Computed values

formula; symmetry; case; functional; remark; result
Ir3VY2; R-3m, no. 166; -; HISS+SOC; -; average DOS within approximately ±0.4 eV of the Fermi level 0.427 states/eV per atom
CoGe2Y; Cmcm, no. 63; (100) facet, 4.1 Å thin film; PBEsol; -; vacuum work function 3.63 eV
AgIn5Mg4; -; (110) slab, slab thickness of about 9 Å; PBEsol; doubtful; average DOS within approximately ±0.2 eV of the Fermi level 0.507 states/eV per atom
Nb2Ni2GeSi; P4mm; Ti substituting for Nb (next to 4 Ge, 4 Nb, 4 Ni and 1 Si), 1 in 8; HSE06; -; average DOS within approximately ±0.4 eV of the Fermi level 0.562 states/eV per atom
Mg4Zr5; I4/mmm; (100) surface, 14.1 Å film; r2SCAN; -; vacuum work function 3.29 eV
CuSTeY; P2_1/c, no. 14; (100) facet, 12.4 Å thin film; vdW-DF; doubtful: it includes the strain energy of another functional's geometry; surface energy σ 0.75 J m⁻²
ZrTiSn; I4/mmm; (001) surface, 7.8 Å film; r2SCAN; -; magnetic moment 0.66 μB per atom
B4Nb3; C2/m, no. 12; Se_B (9-fold site), site fraction 1/20; r2SCAN-L; -; average DOS within approximately ±0.4 eV of the Fermi level 0.348 states/eV per atom
Cs2Li4AsSb; Pmm2; Pb substituting for Li (next to 1 As, 3 Li and 2 Sb), 1 in 16; optB88-vdW; doubtful; "net magnetic moment of the simulation cell (spin only) 0.120 μB; highest spin magnetic moment among all atomic sites 0.032 μB"
scheelite-type O4VY; -; La_V, site fraction 1/4; r2SCAN; -; "net magnetic moment of the simulation cell (spin only) 1.999 μB; highest spin magnetic moment among all atomic sites 0.554 μB"
Al2CaO4; P2_1/m, no. 11; Pt_Al (site 2 of 2), dopant: Pt, 25%; r2SCAN; -; "unit cell dimension a 5.640 Å; b lattice parameter 4.093 Å; lattice parameter c 6.991 Å; average distance from the dopant site to its 6 nearest neighbors 2.047 Å; relative change in volume per atom 9.602 %"
AsC2SbTa4; P-6m2, no. 187; (11-20) facet, 8.3 Å thin film; r2SCAN; -; vacuum work function 4.34 eV
Mg4MnSTe4; I-4, no. 82; -; PET-OMat-S+D3(BJ) (machine-learned potential); -; "arithmetic mean of the Voigt and Reuss shear moduli 10.00 GPa; aggregate Young's modulus Y (VRH) 27.87 GPa; elastic modulus C11 53.93 GPa; elastic modulus C12 37.52 GPa; elastic modulus C13 40.21 GPa; elastic modulus C33 50.34 GPa"
CoNi3Ru2; P3m1, no. 156; (11-20) facet, 6.5 Å thin film; PBEsol; -; "average nearest-neighbour interatomic distance 2.391 Å; distance between the top and bottom atomic planes of the slab 5.197 Å; shortest interatomic distance 2.308 Å"
ε-MoO3; -; Cr_Mo, site fraction 1/8; r2SCAN; doubtful: it includes the strain energy of another functional's geometry; substitutional energy 2.15 eV
Nb4GeSe8; F-43m; (001) surface, 5.2 Å film; HSE12; -; electron affinity (EA) 4.89 eV
Ti2VO6; P42/mnm; -; PBEsol+DMFT; -; "largest local d moment surviving at long times in the paramagnet 0.937 μB; max. instantaneous d moment 1.534 μB"
HfZrAg2; P4mm; (110) surface, 4.8 Å film; WC; -; vacuum work function 3.81 eV
GaMg4Pt2Si; P-6m2, no. 187; (11-20) facet, 10.8 Å thin film; r2SCAN; -; average DOS within approximately ±0.2 eV of the Fermi level 0.258 states/eV per atom
MAX-phase Cr2GaN; -; Al_Cr, site fraction 1/16; r2SCAN; doubtful: the cells may be in different spin or electronic states, so their differences needn't come from the stated change; "DOS spin polarization near E_F 19.45 %; net magnetic moment of the simulation cell (spin only) 30.81 μB"
Al7P4Sb3; R3; neutral Sb vacancy, 42-atom cell, from the pure elements; PBEsol; -; formation energy E_f 3.32 eV
CoCu2Ni3; P3m1, no. 156; (11-20) facet, 4.9 Å thin film; HISS; doubtful: it includes the strain energy of another functional's geometry; surface energy σ 1.41 J m⁻²
Y2Ni2O7; Fd-3m; neutral O vacancy (next to 4 Y), 44-atom cell, from the pure elements; PBEsol; doubtful; formation energy E_f 4.70 eV
ordered Hf0.5Zr0.5V2; F-43m, no. 216; -; LDA; -; average DOS within approximately ±0.4 eV of the Fermi level 1.957 states/eV per atom